{"formula": "NbHfBaKO6", "sg": "F-43m, cubic", "xc": "MACE-MPA-0 (machine-learned potential)", "E_form [eV/atom]": -3.07}